DFT results

According to r2SCAN, In3AuMg4 [P4/mmm, No. 123] has a number of 5d electrons per gold atom in filled states of 9.8, a centroid of the occupied Au 5d PDOS (EF = 0) of -5.22 eV, a number of 5s electrons per indium atom in filled states of 1.5, a centroid of the occupied In 5s PDOS (EF = 0) of -5.40 eV, a number of 5p electrons per indium atom in filled states of 2.8 and a centroid of the occupied In 5p PDOS (EF = 0) of -3.00 eV.
At the r2SCAN+rVV10 shifted to the HSE06 gap level, DyIBr2 [C2/m, No. 12] shows a n at 589 nm along the indicatrix axis 27° from the crystallographic c axis of 1.96, a principal refractive index at 589 nm (44° from a) of 2.02 and an index of refraction for b-polarized light (589 nm) of 2.04.
At the r2SCAN level, Zn3TiHf2 [P4/mmm, No. 123] shows a G-modulus of 55.6 GPa, a Young's modulus of elasticity of 145 GPa, a Poisson's coefficient ν of 0.31, a density of 9.89 g/cc, a bulk modulus of 125 GPa and an elastic anisotropy index Aᵁ of 2.3.
According to r2SCAN, Al3CuNi2Zr3 [P-62m, No. 189] has an intensity reflection coefficient at 450 nm of 56 %, an intensity reflection coefficient at 550 nm of 58 %, an intensity reflection coefficient at 633 nm of 59 % and an intensity reflection coefficient at 650 nm of 59 %.
According to r2SCAN+rVV10, Rb4GeS4 [P4_2/nmc, No. 137] has an electron DOS effective mass of 0.44 m0, a NC (300 K) of 7.4e+18 cm^-3, an energy separation to the next conduction band of 0.16 eV, an effective mass (holes) of 8.4 m0, a m*_DOS,h of 8.6 m0 and a NV (300 K) of 6.4e+20 cm^-3.
According to r2SCAN+rVV10, CeIBr3 [C2/m] has an atomic volume of 36.2 Å³ per atom.
According to r2SCAN+rVV10 shifted to the HSE06 gap, AgRbPS3 [C2/m, No. 12] has a principal refractive index at 589 nm (12° from a) of 2.28, a n at 589 nm along the indicatrix axis 37° from the crystallographic c axis of 2.33 and an index of refraction for b-polarized light (589 nm) of 2.37.
According to r2SCAN, PtRhMg4 [C2/m, No. 12] has an unscreened Drude plasma energy of 4.90 eV, a minimum unscreened ħω_p over polarizations of 4.08 eV, a lowest volume plasmon energy Ep of 9.89 eV, a localised surface plasmon Q factor (−ε1/ε2) for 633 nm light of 0.61, a solar absorptance of an opaque sample of 36 % and a visible light transmittance of a 10 nm film of 33 %.
At the r2SCAN+rVV10 level, CsPuSnSe3 [P21/m] shows a net spin moment of 0.83 μB/atom.
At the r2SCAN level, Ca2Cu4AsP3 [P-4m2] shows an average Bader charge of Ca of 1.43 e, an average Bader charge of Cu of 0.10 e, an average Bader charge of As of -0.42 e and an average Bader charge of P of -0.96 e.
At the r2SCAN level, AlLi2NaH6 [R3, No. 146] shows a sodium electric field gradient (Vzz) of 0.70 ×10²¹ V/m², a sodium electric field gradient (EFG) asymmetry parameter of 0.00, a size of the Na NMR quadrupolar coupling CQ of 1.76 MHz, a highest Na NQR frequency of 0.882 MHz, an aluminum electric field gradient (Vzz) of 0.009 ×10²¹ V/m² and an aluminum electric field gradient (EFG) asymmetry parameter of 0.00.
At the r2SCAN level, Rh3HfSc2 [Cmmm, No. 65] shows an atomic volume of 16.9 Å³ per atom.
At the r2SCAN+rVV10 level, InLa2SrO [P4/mmm, No. 123] shows a L* of 78, a CIELAB a* (+ red, − green) of 2, a b* value of 3 and a CIELAB chroma C* of 3.
At the r2SCAN+rVV10 level, alpha-Tl2Te2O5 shows an average Bader charge of Tl of 0.73 e, an average Bader charge of Te of 2.34 e and an average Bader charge of O of -1.23 e.
At the r2SCAN level, NiMg4 [Ibam, No. 72] shows a number of 3d electrons per nickel atom in filled states of 9.2 and a centroid of the occupied Ni 3d PDOS (EF = 0) of -1.65 eV.
According to r2SCAN, FePtAl [Cmcm] (remark: metallic, and in good metals electrons carry most of the heat) has a K/G of 2.44, a speed of sound (longitudinal) of 5.05 km s⁻¹, a speed of sound (transverse waves) of 2.60 km s⁻¹, a mean acoustic wave velocity of 2.91 km s⁻¹, a θD of 363 K and a lower limit of lattice thermal conductivity of 1.0 W/m-K.
At the r2SCAN+rVV10 level, BiAg3Se3 [R3c, No. 161] shows a selenium 4p band centre (filled states only, valence band top at zero) of -3.37 eV.
At the r2SCAN level, PtRhCrV [I-4m2, No. 119] shows a logarithmic volume derivative of the magnetic moment of 1.77 and a bulk modulus of 199 GPa.
According to r2SCAN+rVV10, UH8C14O6 [C2/m, No. 12] has a calculated Eg^dir of 1.68 eV and a calculated Eg (with SOC) of 1.50 eV.
At the r2SCAN+rVV10 level, TiH2Se2 [C2/m] shows a real part of the dielectric function at 633 nm of 0.28 and an imaginary part of the dielectric function at 633 nm of 4.3.
At the r2SCAN level, Ni7Pt3 [C2/m] shows a number of 3d electrons per nickel atom in filled states of 8.7, a centroid of the occupied Ni 3d PDOS (EF = 0) of -2.20 eV, a number of 5d electrons per platinum atom in filled states of 9.0 and a centroid of the occupied Pt 5d PDOS (EF = 0) of -3.92 eV.
At the r2SCAN+rVV10 level, RbGePo3 [P-1, No. 2] shows a calculated smallest same-k valence-to-conduction gap with SOC of 0.37 eV.
At the r2SCAN level, NbSrF6 [C2, No. 5] shows a size of the Nb NMR quadrupolar coupling CQ of 84.7 MHz and a highest Nb NQR frequency of 14.1 MHz.
According to r2SCAN, VTaCu6Se8 [P-4m2, No. 115] has an average Bader volume of Cu of 14.7 Å^3, an average Bader volume of Ta of 14.3 Å^3, an average Bader volume of V of 10.2 Å^3 and an average Bader volume of Se of 30.3 Å^3.